Computed values

Formula	Symmetry	System	Functional	Remark	Result
antimonselite (Sb2Se3)	-	point defect H_Se, on the 4c site with 3 Sb neighbours at a mean 2.87 Å	r2SCAN+rVV10	-	Bader charge on H for defect charge state q = +1 -0.34 e; Bader charge on H for defect charge state q = -1 -0.35 e
tungstenite (S2W)	P6_3/mmc, No. 194	point defect H_i	r2SCAN+rVV10	-	Bader charge on H for defect charge state q = +1 0.15 e; Bader charge on H for defect charge state q = 0 0.03 e; Bader charge on H for defect charge state q = -1 -0.07 e
wurtzite AlN	P6_3mc, No. 186	point defect H_i	DFT (r2SCAN)	-	Bader charge on H for defect charge state q = +1 0.24 e; Bader charge on H for defect charge state q = -1 -0.87 e
O2Zr	Pca2_1, No. 29	point defect H_i	DFT (r2SCAN)	-	Bader charge on H for defect charge state q = +1 0.57 e; Bader charge on H for defect charge state q = -1 -0.52 e
interstitial hydrogen in a stack of amorphous HfO2 sandwiched between Pt(111) electrodes	-	3.0 Å inside the electrode from interface 1, 9.9×10¹³ per cm²	DFT-PBEsol	one site in one model	Bader effective charge of the H atom (negative = electrons gained) -0.01 e
interstitial hydrogen in an m-HfO2(010) stack contacted on both sides by Mo(110) electrodes	-	3.2 Å inside the electrode from interface 1, 9.4×10¹³ per cm²	DFT-PBEsol	one site in one model	Bader effective charge of the H atom (negative = electrons gained) -0.49 e
interstitial hydrogen in an m-HfO2(010) stack contacted on both sides by TiN(001) electrodes, with an O excess of 3.7 nm⁻²	-	2.7 Å inside the electrode from interface 1, 9.4×10¹³ per cm²	hybrid DFT (HSE06)	one site in one model	Bader effective charge of the H atom (negative = electrons gained) 0.20 e
B-Ta2O5	C2/c	interstitial H	DFT (r2SCAN)	-	Bader charge on H for defect charge state q = +1 0.64 e; Bader charge on H for defect charge state q = -1 -0.37 e